CsRbH₂I₄ in I422, #97; HSE06+BSE; E_b^exc of the direct-exciton ground state 0.822 eV; lowest bright exciton energy 3.896 eV; 589 nm refractive index with excitonic contributions included 2.129
H₂HgF₄ in C2/m, #12; G0W0+BSE; E_b^exc of the direct-exciton ground state 1.952 eV; lowest bright exciton energy 6.199 eV; 589 nm refractive index with excitonic contributions included 1.489